Simulation summary

Formula & System & Theory & Remark & γ_surf [J m⁻²] \\
\hline
c-boron nitride(110) slab & thickness t = 12.7 Å & WC & doubtful: it includes the strain energy of another functional's geometry & 3.38 \\